rev-vdW-DF2 run on clean Cu(111) single-crystal surface, ordered monolayer of the thiol C11H24OS (R-SH → RS* + ½ H2, R = 11-hydroxyundecyl), molecular coverage 3.64 nm⁻², 1 per periodic cell (remark: this kind of calculation missed its lab check; without the metal adatoms that real thiolates bind) finished: coating thickness t (highest atom of the surface before coating to highest atom of the monolayer, H ignored) = 10.9 angstrom